Calculated properties

rSCAN predicts that Sc4Cu3Au [Im-3m] (remark: doubtful: it includes the strain energy of another functional's geometry) has a ΔH_mix relative to ScAu (Pm-3m) and ScCu (Pm-3m) of 1.735 meV atom⁻¹. PET-MAD-S 1.6 (machine-learned potential) gives Sc2CuAu [P4/mmm] (remark: doubtful: the cell and its end members may not have kept one structure) a ΔH_mix relative to ScAu (Pm-3m) and ScCu (Pm-3m) of 5.258 meV atom⁻¹.